Computed values

wurtzite ZnS [P6₃mc], carbon dopant on a zinc site (C(Zn)), 1 in 24 | LDA (remark: doubtful: it includes the strain energy of another functional's geometry) | substitution energy 6.19 eV
HCoOCl [P63mc], (11-20) surface, 4.9 Å film | HSE06 | E_vac − E_CBM 4.26 eV
AsOF [Pna2₁], tin dopant on an arsenic site (Sn(As)), 1 in 8 | HSE06+D3 | cell length c 4.569 Å | mean dopant-site bond length (CN = 3) 1.995 Å | atomic volume change ΔΩ/Ω0 -2.612 %
Cu4Cd2SiGeSe4Te4 [P1] | HSE06 | enthalpy of mixing ΔH_mix from the C2 end members Cu₂CdSiSe₂Te₂ and Cu₂CdGeSe₂Te₂ 0.712 meV per atom
ytterbium silicide (Yb₅Si₃) [P6₃/mcm] | PBEsol | density of states N(E) averaged over approximately EF ± 0.4 eV 7.150 states/eV per atom | Hill-averaged shear modulus GH 30.99 GPa | VRH-averaged elastic modulus E 77.49 GPa | elastic stiffness c11 112.1 GPa | elastic stiffness c12 36.63 GPa | elastic stiffness c13 23.58 GPa
Y2Pt2Pd4B [I4/mmm], neutral H interstitial, 36-atom cell | PBEsol | density of states N(E) averaged over approximately EF ± 0.4 eV 0.381 states/eV per atom
tin platinum selenide (SnPtSe₄) [P3̄m1], neutral platinum-on-selenium antisite (Pt(Se)) (next to 3 Sn), 24-atom cell, from the pure elements | rev-vdW-DF2 | E_f 0.89 eV
IrAlF6 [R-3] | LDA | calculated bandgap energy 1.96 eV
nickel silicide (Ni₃Si) [I4/mmm], neutral nickel monovacancy (V(Ni)) (site 1 of 3), 32-atom cell | PBEsol | density of states N(E) averaged over approximately EF ± 0.4 eV 0.914 states/eV per atom
iron cobalt silicide (Fe₄CoSi), (101) film, about 11 Å thick (on the ordered crystal's own axes), with Ni for the outermost Fe | r2SCAN | density of states N(E) averaged over approximately EF ± 0.2 eV 0.551 states/eV per atom | spin polarization P close to the Fermi level -37.94 % | largest atomic spin magnetic moment 2.962 μ_B
MgZnSiGeO6 [Cm] | LDA | atomic volume 8.6 A^3/atom
intermetallic CoPd₂ [Immm] | r2SCAN | atomic volume 13.9 A^3/atom
Y8BTe4S3 [R-3m], neutral Te vacancy (site 1 of 2), 32-atom cell | r2SCAN | density of states N(E) averaged over approximately EF ± 0.4 eV 0.387 states/eV per atom
D03 Mg3Y [Fm-3m], neutral Mg vacancy (next to 8 Mg), 32-atom cell | TPSS | density of states N(E) averaged over approximately EF ± 0.4 eV 0.530 states/eV per atom
Pt3Ag5 [R-3m] | HSE06 | density of states N(E) averaged over approximately EF ± 0.4 eV 0.298 states/eV per atom
Ca6VO8 [I4/mmm], neutral O vacancy (5-fold site), 30-atom cell | HSE12 | total magnetic moment per cell 4 μ_B | largest atomic spin magnetic moment 1.646 μ_B
hafnium niobium molybdenum carbide (HfNb₂MoC₄) [C2/m], (010) slab, 6.3 Å film | PBEsol | E_vac − EF 3.99 eV
intermetallic V₂MoPd [P4/mmm], (110) slab, 8.7 Å film | PET-OMAD-S (machine-learned potential) | surface energy γ 2.26 J m⁻²
intermetallic Co₂PtNiCu₄ [P3m1], (112̄0) slab, 6.4 Å film | r2SCAN | E_vac − EF 4.62 eV
cesium vanadium selenide (CsVSe₂) [C2/c] | LDA | density of states N(E) averaged over approximately EF ± 0.2 eV 0.664 states/eV per atom | spin polarization P close to the Fermi level -47.84 % | largest atomic spin magnetic moment 0.764 μ_B
sodium iridium sulfide (NaIrS₂) [P3̄m1], (112̄0) slab, 5.4 Å film | PBEsol | E_vac − EF 4.39 eV
sodium zinc gallium oxide (NaZn₂GaO₄) [I4̄2m] | LDA | ΔHf -1.85 eV per atom
intermetallic Sc₂IrPt₃ [R3̄m] | HSE06 | atomic volume 17.1 A^3/atom
Sr2InSn [Fm-3m], neutral In-on-Sn antisite, 32-atom cell | r2SCAN | density of states N(E) averaged over approximately EF ± 0.4 eV 0.538 states/eV per atom